First-principles data

ordered TiSi₀.₅Ge₀.₅ (space group #187), biaxially strained by -2% in the (112̄0) plane
functional: DFT (LDA)
Fermi velocity averaged over the Fermi surface: 3.158 10⁵ m/s
strain-induced change in total energy: 5.568 meV per atom
mean biaxial stress (tension positive): -2.482 GPa

Li₂TaNbO₆ (space group #148), (0001) plane strained biaxially by +3%, remaining dimensions unchanged
functional: MACE-MPA-0 (machine-learned potential)
lowest optical phonon frequency at Γ (imaginary shown as negative): -147.0 cm-1